We ran r²SCAN on Hf3Nb4N7 (space group R-3m) (at 6 GPa) and found that its volume is 10.9 Å³/atom.